## Ba$_2$ScO$_4$ (I4/mmm, No. 139)
DFT (r2SCAN) results
formation enthalpy: -3.00 eV per atom

## Ac$_5$GeTe$_4$ (I4/m, No. 87)
DFT (PBEsol) results
shear elastic modulus: 26 GPa
Young modulus: 68 GPa

## Tb$_2$MgGe$_3$ (Pnma, No. 62), gap: HSE06
Meep, on r2SCAN results
mask-induced best-focus difference between two pitches: 10.8 nm
image contrast of the mask's dense lines: 92.3 %

## Sc3MoO6 (R-3)
Boltzmann equation in r2SCAN results
relative coherence contribution to the lattice thermal conductivity at room temperature (BTE, r2SCAN): 5.14 %
mean relative phonon linewidth at room temperature (BTE, r2SCAN): 1.26 %

## alpha-quartz-type GaAsO4 (P3121)
DFT (r2SCAN) results
formation enthalpy: -1.63 eV per atom
measured: formation enthalpy = -240.6 kcal/mol, or -1.739 eV/atom (298 K)

## Li$_3$ScBr$_6$ (C2, No. 5)
hybrid DFT (HSE06) results
magnetic moment: 0.00 μB per atom

## Cd(OH)Cl (P63mc)
HSE06+D3 results
magnetic moment: 0.00 μB per atom

## As$_3$TeSe$_2$ (P$\bar{3}$m1, No. 164)
r2SCAN+rVV10 results
formation enthalpy: -0.05 eV per atom